Simulation summary

2.8 nm HfO2 film on 0.4 nm SiO2 with a top electrode of MoC and 1 F in the oxygen atomic layer | LDA | threshold voltage Vth: -0.252 V | base-10 logarithm of the gate leakage current density: -3.96 A/cm² | effective work function (EWF): 3.95 eV | ideal work of adhesion: 2.27 J/m²
Cu2O:N ([N] = 10^15 cm⁻³, growth temperature 950 °C, anion share 1) | r2SCAN | log10 p (cm^-3): 20.35 | log₁₀ of the concentration of compensating charges in cm⁻³: 16.54 | supersaturation (μ − μ_sat): -0.463 eV